First-principles data

formula  space group  case  lab value  theory  remark  result
Ga2In2AlN5  R-3m  -  -  LDA  -  calculated energy gap 0.87 eV
Ti3MoCu2  P4/mmm  -  -  HSE06  -  average volume per atom 14.9 Å³/atom
RbAgH3  I4/mmm  on the lattice of KAgH3  -  HSE06  without LO-TO splitting  ω_max(Γ) 1675 cm⁻¹
InGa4N3Sb2  R3m  -  -  r2SCAN  -  lowest ω_opt(Γ) (< 0 if imaginary) -25.82 cm⁻¹
ZnZrO3  Pnma  -  -  SevenNet-0 (machine-learned potential)  -  compression modulus 166 GPa
V8Pt  I4/mmm  -  -  r2SCAN+SOC  -  density of states within about 0.2 eV of the Fermi energy 0.993 states/eV per atom
monoclinic wolframite-type CuWO4  P2/c  -  CuWO4 (phase not stated): band gap = 2.3 eV (approximate, n-type)  HSE06  not the ground state  calculated energy gap 3.12 eV
GaMoO4F  P4/nmm  at 12 GPa  -  HSE12s  -  calculated energy gap 5.05 eV